Calculated properties

With HSE06+SOC, we obtain for p-type conduction in AuAsSe (Pca2<sub>1</sub>, No. 29) a maximum power factor divided by relaxation time at room temperature of 16 ×10¹⁰ W/(m K² s), a maximum power factor divided by relaxation time at 600 K of 36 ×10¹⁰ W/(m K² s) and a maximum power factor divided by relaxation time at 900 K of 51 ×10¹⁰ W/(m K² s).
With r²SCAN+rVV10, we obtain for Ga<sub>2</sub>Se<sub>2</sub>S (Imm2, No. 44) (600 K) a lattice contribution to the thermal conductivity along a within one grain of size 100 nm of 5.2 W/m-K, an intragrain lattice thermal conductivity along b for a grain size of 100 nm of 2.3 W/m-K and a κ<sub>L</sub> ∥ c (within one 100 nm grain) of 2.1 W/m-K.
With HSE06+SOC, we obtain for p-type conduction in K<sub>3</sub>SbSe<sub>4</sub> (R3c, No. 161) a maximum power factor divided by relaxation time at room temperature of 8.6 ×10¹⁰ W/(m K² s), a maximum power factor divided by relaxation time at 600 K of 19 ×10¹⁰ W/(m K² s) and a maximum power factor divided by relaxation time at 900 K of 24 ×10¹⁰ W/(m K² s).
With HSE06, we obtain for CsCeS<sub>2</sub> (R-3m, No. 166) an ε<sub>inf</sub> of 4.38, a RI of 2.09, an optical birefringence of 0.145, a sub-bandgap reflectance of 0.125 and an electronic polarizability of 15.9 Å³ per formula unit.